Calculations on tetragonal ordered Cs0.25Rb0.5K0.25H in P4/mmm with MS1 (remark: doubtful: the cell and its end members may not have kept one structure) yield a mixing energy relative to Rb3KH4 and Cs3KH4 in the Pm-3m structure of 7.934 meV atom⁻¹.